{"compound": "C₈H₈EuNO₉", "space_group": "P1̄", "method": "r2SCAN+rVV10", "electron density of states mass [m_e]": 12, "effective density of conduction states at 300 K [per cm³]": 1e+21, "distance to the next conduction band of its spin [eV]": 0.02, "distance to the conduction bottom of the other spin [eV]": 2.88, "hole mass [m_e]": 20, "hole density of states mass [m_e]": 7.8}
{"compound": "K₃Sr₂BiO₆", "space_group": "C2/m", "method": "DFT-r2SCAN", "electron density of states mass [m_e]": 0.56, "effective density of conduction states at 300 K [per cm³]": 1e+19, "distance to the next conduction band [eV]": 3.77, "hole mass [m_e]": 5.2, "hole density of states mass [m_e]": 15, "effective density of valence states at 300 K [per cm³]": 1.4e+21}